Computed values

| Formula | Space group | Case | Theory | Remark | E_form [eV/atom] | lab value |
|---|---|---|---|---|---|---|
| cubic CoSi | F-43m, no. 216 | - | DFT-PBE | - | 0.4 | CoSi (P213): formation enthalpy = -100 kJ/mol (298 K) |
| rhombohedral SiSn | R3m, no. 160 | - | DFT (LDA) | - | 0.2 | - |
| monoclinic MnN2Sn | C2/m, no. 12 | - | MACE-MPA-0 (machine-learned potential) | - | 0.2 | - |
| CsAlHf2S5O | Amm2 | - | DFT-PBE | - | -1.5 | - |
| hexagonal BrCl2K3 | P-6m2, no. 187 | - | revPBE+D3(BJ) | - | -2.1 | - |
| orthorhombic AlB7N8 | Cmm2, no. 35 | - | PBE+D3(BJ) | - | -1.1 | - |
| orthorhombic As3Ga4P | Amm2, no. 38 | - | DFT-PBEsol | - | -0.3 | - |
| trigonal CoScSeTe | P3m1, no. 156 | - | DFT-PBEsol | - | -0.7 | - |
| tetragonal Al2F9Sc | P4/mmm, no. 123 | - | PET-MAD-S 1.6+D3(BJ) (machine-learned potential) | - | -3.9 | - |
| hexagonal CuNi3 | P-6m2, no. 187 | - | DFT-PBE | doubtful: it includes the strain energy of another functional's geometry | 0.1 | - |
| monoclinic Bi2SeTe2 | Cm, no. 8 | - | SevenNet-0 (machine-learned potential) | doubtful: it includes the strain energy of another functional's geometry | -0.2 | Bi2SeTe2 (R-3m): formation enthalpy = -112 kJ/mol |
| tetragonal O5TaV | I4mm, no. 107 | - | AM05 | doubtful: it includes the strain energy of another functional's geometry | -2.4 | - |
| hexagonal CrN2Ta | P-6, no. 174 | - | AM05 | doubtful: it includes the strain energy of another functional's geometry | -0.7 | - |
| hexagonal Ag2CuSn3 | P6_3/mmc, no. 194 | - | MACE-MPA-0 (machine-learned potential) | - | 0.0 | - |
| monoclinic Ge2Si4Ta3 | C2, no. 5 | - | DFT-PBE | - | -0.4 | - |
| cubic perovskite O3PbTi | - | started as Pmmm | DFT-PBE | - | -2.3 | O3PbTi (macedonite, P4mm): formation enthalpy = -1198.7 kJ/mol (298.15 K) |
| LaScAl2O6 | P4/mmm | - | MACE-MPA-0 (machine-learned potential) | - | -3.2 | - |
| HgCr2S4 | Fd-3m | - | DFT-PBE | - | -0.6 | - |
| trigonal CO4Si | P-3m1, no. 164 | - | DFT-PBE | - | -1.3 | - |
| tetragonal Ca2O6SbSc | I4/m, no. 87 | - | WC | doubtful: it includes the strain energy of another functional's geometry | -2.7 | - |
| tetragonal CoNi | P4/nmm, no. 129 | - | DFT-PBEsol | - | 0.0 | - |
| trigonal S2SeSn3 | P-3m1, no. 164 | - | optB88-vdW | - | -0.6 | - |
| tetragonal Cl6Cs2GaLi | P4/mmm, no. 123 | - | SevenNet-l3i5 (machine-learned potential) | - | -1.6 | - |
| ZnCdB4H16 | Cmm2 | - | DFT-PBEsol | - | 0.0 | - |
| rhombohedral InNi2O6Y | R3, no. 146 | - | DFT-PBEsol | - | -1.7 | - |
| monoclinic GeN8Si5 | Cc, no. 9 | - | PET-MAD-S 1.6 (machine-learned potential) | - | -1.1 | - |
| tetragonal B2NSb | P-4m2, no. 115 | - | PET-OMAD-S (machine-learned potential) | - | 0.5 | - |
| InGaN2 | I-42d | - | MACE-MPA-0 (machine-learned potential) | - | -0.2 | - |
| Mg4CdS5 | I-4m2 | - | SevenNet-0 (machine-learned potential) | - | -1.3 | - |
| cubic BGdNi3 | Pm-3m, no. 221 | - | MACE-MPA-0 (machine-learned potential) | - | -0.4 | - |
| trigonal NbPb2SbTe6 | P-3m1, no. 164 | - | DFT-PBEsol | - | 0.0 | - |
| Ag2SnBr6 | Fm-3m | - | PET-OMAD-S (machine-learned potential) | - | -0.3 | - |